DFT results

We ran DFT (PBEsol) on the band of the bend of IrH bonded to 9 Ir and Si (the higher in wavenumber of 2 such; one mode per cell) at the reacting site before the step SiH2Cl* → SiH2* + Cl* (earlier: SiH2Cl2 dissociates at its bond to Cl) on bare Ir(111) (1.0 nm² cell) (remark: such values missed their lab check in r2SCAN+rVV10; one H had left the Si atom beforehand, which the equation doesn't show) and found that its harmonic wavenumber is 370 cm-1.

We ran HSE06 on r2SCAN geometries on a Zn atom (bonded to 5 O; to 4 O without the defect; 3.59 Å from the defect) at interstitial H (charge -1; as H on metal; nearest metals Ga at 1.6 Å, Zn at 1.7 Å, Zn at 2.8 Å, Ga at 3.1 Å and Zn at 3.4 Å) in gallium zinc oxide (amorphous, 1 Ga per 2 Zn) (remark: such values missed their lab check; a learned potential made the glass; usually not the lowest form at this charge; includes a lasting rearrangement of the glass; the sign means little, as η is near 1) and found that its C_Q (e²qQ/h) of ⁶⁷Zn is -22.0 MHz.

When an O atom (neighbours Ga at 1.87 Å (which has 4 O), Zn at 1.97 Å (4 O), Zn at 2.08 Å (4 O), Ga at 2.10 Å (5 O); 2.49 Å from the defect) at interstitial H (charge -1; as H on metal; nearest metals Ga at 1.7 Å, Zn at 1.8 Å, Ga at 2.8 Å, Ga at 3.0 Å and Ga at 3.1 Å) in amorphous In-Ga-Zn oxide (In:Ga:Zn = 1:4:1) is calculated with HSE06 ΔSCF on r2SCAN geometries (remark: not checked against measurements; a learned potential made the glass; usually not the lowest form at this charge; without the cell's charged background, about 0.2 eV higher per unit of positive charge), the O 1s core-level binding energy shift relative to the O average in the defect-free film is -0.22 eV.

When the Si_Ga-Si_Ga associate in GaP (most stable geometry for each charge state) is calculated with HSE06 hybrid DFT (remark: the pair may not be bound; not checked against measurements), the CTL (+2/+1) referenced to the valence band edge, cell volume changed hydrostatically by -1.5% is 1.703 eV, the CTL (+2/+1) referenced to the valence band edge, cell volume changed hydrostatically by +1.5% is 1.720 eV, the (+2/+1) transition level above the valence band maximum under -2% biaxial (001) in-plane strain, for the lowest-energy orientation is 1.535 eV, the (+2/+1) transition level above the valence band maximum under +2% biaxial (001) in-plane strain, for the lowest-energy orientation is 1.431 eV, the ε(+2/+1) − E_VBM for the lowest-energy orientation under [110] uniaxial stress at -1% strain is 1.629 eV and the ε(+2/+1) − E_VBM for the lowest-energy orientation under [110] uniaxial stress at +1% strain is 1.578 eV.

We ran LAK + Landauer transport on Al replacing Ti at the (101) twin boundary of C54-type TiSi2 (1.24 at./nm² of solute, a < b < c) (remark: the same calculation in r2SCAN missed its lab check on pure metals' clean boundaries; may not be converged) and found that its impurity-induced excess boundary resistance (resistance × area) is 0.166 fΩ m², its resistance–area product (RA) is 1.13 fΩ m², its average electron reflection coefficient is 42.2 % and its Landauer conductance per unit cross-sectional area is 0.3736 ×10¹⁵ S/m².

We ran DFT (PBEsol) on TaAl3 (I4/mmm) (D022 structure, in uniaxial strain normal to (100), lateral lattice held) and found that its true stress at 1.2% elongation is 3.03 GPa, its true stress at 3% elongation is 7.28 GPa, its true stress at 6% elongation is 13.5 GPa, its true stress at 9% elongation is 18.6 GPa, its true stress at 12% elongation is 22.7 GPa and its true stress at 15% elongation is 25.8 GPa.

When H_i near the SiO2/GaN interface, both polar faces of GaN (within GaN at 1.2 Å from interface 1, formed by its Ga face (0001) and SiO2, bonding changes from 1 N at charge +1 to 1 Ga at charge -1) is calculated with HSE06 hybrid DFT (remark: one site in one model; its depth differs with its charge), the net magnetic moment (spin only) in charge state -1 is 0.00 Bohr magnetons, the shortest interatomic distance from the H atom to a bonded neighbour, Ga, charge state -1 is 1.536 Å and the IAO charge on the hydrogen atom (q = -1) is -0.08 e.

We ran r2SCAN meta-GGA on an In atom (bonded to 4 O; 3.53 Å from the defect) at an O vacancy holding one H (charge +1; as H on metal; the missing O was bonded to 1 In, 1 Ga and 2 Zn; nearest metals Ga at 1.8 Å, Zn at 2.0 Å, In at 2.5 Å, Zn at 2.6 Å and Ga at 3.2 Å) in amorphous In-Ga-Zn oxide (In:Ga:Zn = 1:1:4) (remark: not checked against measurements; a learned potential made the glass; without the cell's charged background, about 0.2 eV higher per unit of positive charge; with the core hole its sign may differ) and found that its In 1s XPS binding energy shift (initial-state approximation) referenced to the mean of all In sites in the defect-free film is 0.63 eV and its initial-state In 1s core-level binding energy shift relative to the same atom in the defect-free structure is 0.10 eV.